Si on Hf's site near the interface of monoclinic HfO2(001) on amorphous SiO2, d = 1.3 Å from interface 1 into the monoclinic HfO<sub>2</sub> layer, site with 7 O nearest neighbours by r2SCAN meta-GGA (remark: one site in one model; one charge is only metastable; the same calculation in HSE06 missed its lab check) -> transition level above valence band of monoclinic HfO2 (0/-1) 4.61 eV